{"formula": "Ba2Mg2Sb3", "sg": "C2/m", "case": "uniaxial strain ε = -0.5% along [001]", "xc": "DFT-HSE06", "maximum first-shell Mg–neighbour separation r_max [Å]": 2.995, "average transverse strain [%]": 0.110}
{"formula": "GaMgZn2", "sg": "Pmma", "xc": "DFT-r2SCAN", "maximum first-shell Mg–neighbour separation r_max [Å]": 3.085}
{"formula": "I2MgO2Sr2", "sg": "C2/m", "case": "(001) in-plane biaxial strain of -1%", "xc": "DFT-HSE06", "maximum first-shell Mg–neighbour separation r_max [Å]": 1.891, "out-of-plane strain ε⊥ for the (001) orientation [%]": 1.154}
{"formula": "inverse spinel magnesium orthotitanate", "sg": "Imma", "case": "(010) in-plane biaxial strain of -3%", "xc": "DFT-PBEsol", "maximum first-shell Mg–neighbour separation r_max [Å]": 2.056, "out-of-plane strain ε⊥ for the (010) orientation [%]": 2.007}
{"formula": "La2LiMgRu2Si4", "sg": "C222", "case": "(001) in-plane biaxial strain of +1.5%", "xc": "DFT-r2SCAN", "maximum first-shell Mg–neighbour separation r_max [Å]": 2.552, "out-of-plane strain ε⊥ for the (001) orientation [%]": -1.157}
{"formula": "Cd2MgO4Sn", "sg": "Imm2", "case": "pressure: 10 GPa", "xc": "DFT-r2SCAN", "maximum first-shell Mg–neighbour separation r_max [Å]": 1.987, "volume change [%]": -22.82}
{"formula": "ordered Mg0.25Hg0.25Zn0.5Te", "sg": "Amm2", "case": "(010) in-plane biaxial strain of -1%", "xc": "DFT-HSE06", "maximum first-shell Mg–neighbour separation r_max [Å]": 2.779, "out-of-plane strain ε⊥ for the (010) orientation [%]": 0.800}
{"formula": "Ag3Hf3Hg2MgTi3", "sg": "Cmm2", "case": "uniaxial strain ε = +0.5% along [010]", "xc": "DFT-r2SCAN", "maximum first-shell Mg–neighbour separation r_max [Å]": 3.117, "average transverse strain [%]": -0.192}
{"formula": "magnesium sesquicarbide", "sg": "Pnnm", "case": "(001) in-plane biaxial strain of -2%", "xc": "DFT-HSE06", "maximum first-shell Mg–neighbour separation r_max [Å]": 2.397, "out-of-plane strain ε⊥ for the (001) orientation [%]": 1.807}
{"formula": "MgO3Sn2", "sg": "C2/m", "case": "(001) in-plane biaxial strain of -1%", "xc": "HSE06+D3", "maximum first-shell Mg–neighbour separation r_max [Å]": 2.004, "out-of-plane strain ε⊥ for the (001) orientation [%]": 0.122}
{"formula": "Mg4Sn3", "sg": "Immm", "xc": "DFT-r2SCAN", "maximum first-shell Mg–neighbour separation r_max [Å]": 3.341}
{"formula": "MgLa2Co2", "sg": "Cmmm", "case": "-1.2% uniaxial strain along [001]", "xc": "DFT-PBEsol", "maximum first-shell Mg–neighbour separation r_max [Å]": 3.075, "average transverse strain [%]": 0.382}
{"formula": "Cd2MgTe6Zn3", "sg": "Cm", "case": "(010) in-plane biaxial strain of -0.75%", "xc": "DFT-r2SCAN", "maximum first-shell Mg–neighbour separation r_max [Å]": 2.783, "out-of-plane strain ε⊥ for the (010) orientation [%]": 0.634}
{"formula": "MgPbSe5Sn3", "sg": "Cm", "case": "uniaxial strain ε = +1% along [001]", "xc": "DFT-HSE06", "maximum first-shell Mg–neighbour separation r_max [Å]": 2.887}
{"formula": "MgPb3S4", "sg": "C2/m", "case": "(001) in-plane biaxial strain of +1%", "xc": "DFT-HSE06", "maximum first-shell Mg–neighbour separation r_max [Å]": 2.758, "out-of-plane strain ε⊥ for the (001) orientation [%]": -0.634}
{"formula": "MgO5V2", "sg": "Cmcm", "case": "pressure: 12 GPa", "xc": "DFT-r2SCAN", "maximum first-shell Mg–neighbour separation r_max [Å]": 2.155, "volume change [%]": -9.044}
{"formula": "Mg2N4SiTi", "sg": "Pmn2_1", "case": "(001) in-plane biaxial strain of +0.5%", "xc": "DFT-HSE06", "maximum first-shell Mg–neighbour separation r_max [Å]": 2.126, "out-of-plane strain ε⊥ for the (001) orientation [%]": -0.511}